When triclinic Ba1 O12 Sc2 Se4 (space group P1̄) is calculated with MACE-MPA-0 (machine-learned potential) (remark: without LO-TO splitting), the highest phonon wavenumber at q = 0 (without LO–TO splitting) is 824 cm^-1.
When hexagonal Cu1 Te2 Ti6 (space group P6̄2m) is calculated with PET-MAD-S 1.6 (machine-learned potential) (remark: without LO-TO splitting), the highest phonon wavenumber at q = 0 (without LO–TO splitting) is 298 cm^-1.
We ran HISS on rhombohedral Ag1 Al2 Ba1 (space group R3̄m) (remark: without LO-TO splitting) and found that its highest phonon wavenumber at q = 0 (without LO–TO splitting) is 282 cm^-1.
When Hf5FeAg4 (space group P4/mmm) is calculated with MACE-MPA-0 (machine-learned potential) (remark: without LO-TO splitting), the highest phonon wavenumber at q = 0 (without LO–TO splitting) is 144 cm^-1.
We ran EAM (force field) on Fe2CoPd (space group I4/mmm) (remark: without LO-TO splitting) and found that its highest phonon wavenumber at q = 0 (without LO–TO splitting) is 258 cm^-1.
When tetragonal Cu1 Fe1 Ni6 (space group P4/mmm) is calculated with DFT-LDA (remark: without LO-TO splitting), the highest phonon wavenumber at q = 0 (without LO–TO splitting) is 308 cm^-1.
When CH6F6N3As (space group R-3m) (at 6 GPa) is calculated with rVV10 (remark: without LO-TO splitting), the highest phonon wavenumber at q = 0 (without LO–TO splitting) is 3607 cm^-1.
We ran PET-OMat-S (machine-learned potential) on rhombohedral Ge11 Pb1 Si2 (space group R3m) (remark: without LO-TO splitting) and found that its highest phonon wavenumber at q = 0 (without LO–TO splitting) is 378 cm^-1.
When Mg2Hg2STe3 (space group P3m1) is calculated with MACE-MPA-0+D3(BJ) (machine-learned potential) (remark: without LO-TO splitting), the highest phonon wavenumber at q = 0 (without LO–TO splitting) is 337 cm^-1.
We ran DFT-LDA on rhombohedral Hg1 P1 Sb1 (space group R3m) (remark: without LO-TO splitting) and found that its highest phonon wavenumber at q = 0 (without LO–TO splitting) is 272 cm^-1.
When MnPtCoAl (space group F-43m) is calculated with SevenNet-0 (machine-learned potential) (remark: without LO-TO splitting), the highest phonon wavenumber at q = 0 (without LO–TO splitting) is 216 cm^-1.
We ran r2SCAN+rVV10 on CdSiS (space group P3m1) (remark: without LO-TO splitting) and found that its highest phonon wavenumber at q = 0 (without LO–TO splitting) is 520 cm^-1.
We ran SevenNet-0 (machine-learned potential) on Hg3Pb4S3Se4 (space group R3m) (remark: without LO-TO splitting) and found that its highest phonon wavenumber at q = 0 (without LO–TO splitting) is 195 cm^-1.
When orthorhombic Cu3 Te2 (space group Cmcm) is calculated with PET-OMat-S (machine-learned potential) (remark: without LO-TO splitting), the highest phonon wavenumber at q = 0 (without LO–TO splitting) is 167 cm^-1.
When tetragonal Au1 Ba1 P1 (space group I4̄m2) is calculated with HISS (remark: without LO-TO splitting), the highest phonon wavenumber at q = 0 (without LO–TO splitting) is 341 cm^-1.
When trigonal Al2 Co8 Ti1 W1 (space group P3m1) is calculated with EAM (force field) (remark: without LO-TO splitting), the highest phonon wavenumber at q = 0 (without LO–TO splitting) is 398 cm^-1.